Computed values

LAK on r²SCAN+rVV10 geometries gives hexagonal 2H-WSe2 (P63/mmc) with Se sites 1% occupied by F (3.2×10²⁰ dopants/cm³) (bulk layered crystal, periodic array of neutral dopants, at the undoped r2SCAN+rVV10 lattice, site symmetry m, no spin-orbit coupling) (remark: not checked against measurements; another form is close in energy, and other methods may prefer it) a theoretical mean energy of the majority-spin impurity band in the gap (above the valence band edge) of 0.21 eV, a theoretical bottom of the majority-spin impurity band in the gap (above the valence band edge) of 0.21 eV, a theoretical top of the majority-spin impurity band in the gap (above the valence band edge) of 0.22 eV, a filling of the majority-spin impurity band in the gap of 100 %, a share on F of the majority-spin impurity band in the gap of 6 % and a share on F's neighbors of the majority-spin impurity band in the gap of 60 %.
PBEsol gives Y migration along the hcp Ru (10-11)[1-210] symmetric tilt GB (remark: the same calculation in r2SCAN missed its lab check) a migration barrier of the pair of substitutional Y and a vacancy on Ru sites (along [1-210]) of 2.54 eV and a migration barrier of the pair of substitutional Y and a vacancy on Ru sites (along [10-1-2]) of 3.29 eV.
rev-vdW-DF2 predicts that MoOF4* on F-precovered Mo(110), 10.7 F nm⁻² (1.12 nm² cell) (remark: the layer rearranges into a higher form than its reference, and a lower one may exist; an adsorbed state may be short-lived; the layer has a lower arrangement that the search missed) has a net Bader charge on the adsorbate of -1.50 e, a work function change on adsorption of 0.72 eV and a highest harmonic wavenumber of the adsorbate of 645 cm-1.
PBEsol molecular dynamics predicts that one impact of a neutral 25 eV N atom on 1L-MoS2 (incident along the normal, on a line that passes 1.44 Å from S at the top and 1.89 Å from S at the top, slab at 0 K) (remark: not checked against measurements; one trajectory, not a mean) has a greatest recoil energy of any of the slab's atoms of 1.57 eV.
HSE06 gives F on O's site next to Ga on Al's site in alpha-Al2O3 in R-3c (charge 0, spin 1/2, about C1 symmetry, nucleus: Ga with 5 O at 1.93 to 2.25 Å, part of the defect and with the most spin) (remark: this charge is never the stable one; the isotropic part lacks core polarization) an isotropic ⁶⁹Ga hyperfine coupling a of 7470 MHz and an axial ⁶⁹Ga hyperfine coupling b (A∥ = a + 2b) of 54.3 MHz.
ωB97M-V/SMD//B3LYP-D4 gives the third transition state in the aqueous cleavage of the Ge-O bond of Ge(OH)3-OSiH3 (a cluster model of SiGe's oxide) by acid hydrolysis with H3O⁺ (2 further explicit waters, etchant at 1 mol/L, associative path; at this point: Ge-O breaks and H transfer) a Ge-O Wiberg bond order (bond to the leaving group) of 0.22, an intrinsic atomic orbital charge on the central Ge of 1.76 e and an intrinsic atomic orbital charge on the leaving O of -0.83 e.
PBEsol predicts that the band of the bend of SiH bonded to three Si (4 modes per cell) at the reacting site after the step Ga(CH3)3(g) → Ga(CH3)2* + CH3* (at two bonded surface atoms (bare Si and bare Si)) on otherwise H-terminated Si(110) (1.3 nm² cell) (remark: the product may have lower forms) has a harmonic wavenumber (intensity-weighted mean) of 590 cm-1.
r²SCAN+rVV10 gives SiF4 adsorbed at the bare (10-10) facet of GaN (coverage 1.01 per nm², intact) (remark: not checked against measurements; partly dissociated, with a bond stretched by over 18%) an adsorption energy (negative if bound) of -2.42 eV.